First-principles data

PBEsol predicts that MoO3 in P6/mmm has an electronic density of states near the Fermi level (within about 0.2 eV) of 0.169 states/eV per atom and a mean Fermi speed of 6.288 10⁵ m/s.